crystal, symmetry, functional, result
ZrCo₂Be, "R3̄m, no. 166", DFT (PBE), shear modulus 38 GPa; Young's modulus 99 GPa
Li₄Ni₃Mn₃O₁₀, "P1̄, no. 2", r²SCAN+rVV10, magnetic moment 0.35 μB per atom
CaFeGeO5, C2/c, r2SCAN meta-GGA, formation energy -2.10 eV per atom
KPdCrF₆, "Pmmm, no. 47", r²SCAN+U, formation energy -2.50 eV per atom